DFT results

According to r2SCAN + T-matrix and Boltzmann transport, arsenic on the oxygen site (As_O) in α-Ga2O3 (charge +5, As relaxed off the site, like an interstitial beside a vacancy, no free-carrier scattering, 1e20 defects/cm³) (remark: this method missed its lab check on dopants that give free carriers; the defect's scattering is probably a little low; rough, as a distortion around the defect is nearly unstable) has an average inverse relaxation time for phonon-defect scattering at 1.5 THz of 220 ns⁻¹, an average inverse relaxation time for phonon-defect scattering at 2 THz of 140 ns⁻¹, an average inverse relaxation time for phonon-defect scattering at 3 THz of 340 ns⁻¹, an average inverse relaxation time for phonon-defect scattering at 4 THz of 250 ns⁻¹, an average inverse relaxation time for phonon-defect scattering at 6 THz of 260 ns⁻¹ and an average inverse relaxation time for phonon-defect scattering at 8 THz of 280 ns⁻¹. According to PBEsol (partly with r2SCAN force constants) + T-matrix and Boltzmann transport, Ni on Ge's site in diamond-cubic Ge (space group Fd-3m) (neutral, 1e20 defects/cm³) (remark: the same calculation in r2SCAN missed its lab check; rough, as its electronic state depends on the k-points; the host's gap nearly or wholly closes in this functional; rough, as an atom is too loosely held to be harmonic; the force constants are rough) has an average inverse relaxation time for phonon-defect scattering at 0.5 THz of 19 ns⁻¹, an average inverse relaxation time for phonon-defect scattering at 1 THz of 60 ns⁻¹, an average inverse relaxation time for phonon-defect scattering at 1.5 THz of 27 ns⁻¹, an average inverse relaxation time for phonon-defect scattering at 2 THz of 62 ns⁻¹, an average inverse relaxation time for phonon-defect scattering at 3 THz of 75 ns⁻¹ and an average inverse relaxation time for phonon-defect scattering at 4 THz of 11 ns⁻¹. According to r2SCAN + T-matrix and Boltzmann transport, barium on the indium site (Ba_In) in ZnInGaO4 (space group R3m) (ordered model, charge -1, no free-carrier scattering, 1e20 defects/cm³) (remark: this method missed its lab check on dopants that give free carriers; the defect's scattering is probably a little low; the real, disordered material conducts heat much less well) has an average inverse relaxation time for phonon-defect scattering at 0.5 THz of 0.019 ns⁻¹, an average inverse relaxation time for phonon-defect scattering at 1 THz of 0.40 ns⁻¹, an average inverse relaxation time for phonon-defect scattering at 1.5 THz of 25 ns⁻¹, an average inverse relaxation time for phonon-defect scattering at 2 THz of 6.8 ns⁻¹, an average inverse relaxation time for phonon-defect scattering at 3 THz of 54 ns⁻¹ and an average inverse relaxation time for phonon-defect scattering at 4 THz of 57 ns⁻¹. At the PBEsol (partly with r2SCAN force constants) + T-matrix and Boltzmann transport level, molybdenum on the indium site (Mo_In) in wurtzite InN (space group P63mc) (charge +3, no free-carrier scattering, 1e20 defects/cm³) (remark: the same calculation in r2SCAN missed its lab check on dopants that give free carriers; the defect's scattering is probably a little low; the change in the bonds probably reaches beyond the atoms calculated; from a small supercell, whose images affect the defect strongly; the host's gap nearly or wholly closes in this functional) shows an average inverse relaxation time for phonon-defect scattering at 0.5 THz of 0.025 ns⁻¹, an average inverse relaxation time for phonon-defect scattering at 1 THz of 0.43 ns⁻¹, an average inverse relaxation time for phonon-defect scattering at 1.5 THz of 2.7 ns⁻¹, an average inverse relaxation time for phonon-defect scattering at 2 THz of 11 ns⁻¹, an average inverse relaxation time for phonon-defect scattering at 3 THz of 66 ns⁻¹ and an average inverse relaxation time for phonon-defect scattering at 4 THz of 86 ns⁻¹. According to r2SCAN + T-matrix and Boltzmann transport, phosphorus on the zinc site (P_Zn) in zinc-blende ZnSe (space group F-43m) (charge +1, no free-carrier scattering, 1e20 defects/cm³) (remark: this method missed its lab check on dopants that give free carriers; the defect's scattering is probably a little low) has an average inverse relaxation time for phonon-defect scattering at 0.5 THz of 2.4 ns⁻¹, an average inverse relaxation time for phonon-defect scattering at 1 THz of 230 ns⁻¹, an average inverse relaxation time for phonon-defect scattering at 1.5 THz of 110 ns⁻¹, an average inverse relaxation time for phonon-defect scattering at 2 THz of 53 ns⁻¹ and an average inverse relaxation time for phonon-defect scattering at 3 THz of 37 ns⁻¹. At the HSE06 (partly with r2SCAN force constants) + T-matrix and Boltzmann transport level, interstitial F in monoclinic HfO2 (space group P21/c) (charge -1, no free-carrier scattering, 1e20 defects/cm³) (remark: the same calculation in r2SCAN missed its lab check on dopants that give free carriers; the defect's scattering is probably a little low; the host's anharmonic force constants fit less well than usual) shows an average inverse relaxation time for phonon-defect scattering at 1.5 THz of 9.6 ns⁻¹, an average inverse relaxation time for phonon-defect scattering at 2 THz of 53 ns⁻¹, an average inverse relaxation time for phonon-defect scattering at 3 THz of 55 ns⁻¹, an average inverse relaxation time for phonon-defect scattering at 4 THz of 56 ns⁻¹, an average inverse relaxation time for phonon-defect scattering at 6 THz of 90 ns⁻¹ and an average inverse relaxation time for phonon-defect scattering at 8 THz of 98 ns⁻¹.